First-principles data

In3Al5P6As2 (R3m) / r2SCAN / average electron effective mass 0.36 m₀
AgZn2AlO4 (I-42m) / r²SCAN+D4 / average electron effective mass 0.27 m₀
S₂TeZn₃ (Imm2) / MS1 / average electron effective mass 0.16 m₀
SrGeAs2O8 (C2/m) / r²SCAN+D3(BJ) / average electron effective mass 0.45 m₀